{"compound": "PtSn2Mo2S10", "space_group": "P-3m1, no. 164", "method": "r²SCAN+rVV10", "lowest optical phonon at the zone centre (negative if imaginary) [cm⁻¹]": 17.73}